| Formula | Space group | Case | Functional | Remark | Principal ³¹P hyperfine value (smallest in size) [MHz] | Principal ³¹P hyperfine value (middle in size) [MHz] | Principal ³¹P hyperfine value (largest in size) [MHz] |
|---|---|---|---|---|---|---|---|
| zinc-blende InP | F-43m | O on P's site next to O on P's site, charge +1, spin 1/2, about Cs symmetry, nucleus: P with 4 In at 2.55 to 2.58 Å, 6.14 Å from the atom with the most spin | HSE | this charge is never the stable one; the isotropic part lacks core polarization | 2.02 | 2.20 | 11.9 |